Calculated properties

crystal  space group  system  functional  remark  result
Ir on Mo's site in free-standing monolayer 2H-MoSe2  -  -  HSE06 hybrid DFT  such sites, shapes and spins missed their lab check  Bader charge of the Ir atom in charge state -2 0.02 e
anatase TiO2  I41/amd  Ir on Ti's site  r2SCAN meta-GGA  -  Bader charge of the Ir atom in charge state -1 1.64 e
β-Si3N4  -  Ir-on-Si substitution  r2SCAN meta-GGA  this charge state isn't settled  Bader charge of the Ir atom in charge state -1 1.04 e
cubic Y2O3  -  Ir-on-Y substitution, on the 8a site with 6 O neighbours at a mean 2.28 Å  r2SCAN meta-GGA  -  Bader charge of the Ir atom in charge state +3 2.27 e; Bader charge of the Ir atom in charge state +2 2.02 e; Bader charge of the Ir atom in charge state +1 1.73 e; Bader charge of the Ir atom in charge state 0 1.36 e; Bader charge of the Ir atom in charge state -1 0.93 e; Bader charge of the Ir atom in charge state -2 0.37 e
rhombohedral GaInZnO4  R3m  Ir-on-Zn substitution  r2SCAN meta-GGA  -  Bader charge of the Ir atom in charge state +3 1.92 e; Bader charge of the Ir atom in charge state +2 1.65 e; Bader charge of the Ir atom in charge state +1 1.34 e
h-BN  -  Ir-on-B substitution  r²SCAN+rVV10  this charge state isn't settled  Bader charge of the Ir atom in charge state -2 0.44 e
ZrO2  Pca21  Ir on Zr's site  r2SCAN meta-GGA  -  Bader charge of the Ir atom in charge state +3 2.35 e; Bader charge of the Ir atom in charge state +2 2.26 e; Bader charge of the Ir atom in charge state +1 2.05 e; Bader charge of the Ir atom in charge state 0 1.80 e; Bader charge of the Ir atom in charge state -1 1.44 e; Bader charge of the Ir atom in charge state -3 0.62 e
Ir(111) with an adatom  -  added Ir atom (originally bonded to 3 Ir) carrying 2 Cl and 2 PMe3, 1.59 nm² cell  r²SCAN+rVV10  a state may be metastable  q_Bader(Ir) 0.24 e; combined Bader charge of the ligands -0.10 e; outward atomic displacement of Ir 0.54 angstrom; shortest iridium–surface bond length 2.75 angstrom; number of surface bonds retained by the Ir atom 2
sinoite (Si2ON2)  -  Ir-on-Si substitution  r2SCAN meta-GGA  this charge state isn't settled  Bader charge of the Ir atom in charge state -1 1.15 e